Simulation summary

hexagonal SnRuHf [P-62m]; r2SCAN; enthalpy of formation -0.6 eV per atom
tetragonal thallium monosulfide [I4/mcm]; r2SCAN+rVV10 (remark: without LO-TO splitting); highest Γ-point phonon frequency 304 cm^-1